Calculated properties

Formula  Case  Functional  Mixing energy relative to isostructural In₃Se₂S and Al₃Se₂S sheets [meV/atom]
Al5InSe4S2  sheet  PET-OMAD-S (machine-learned potential)  8.180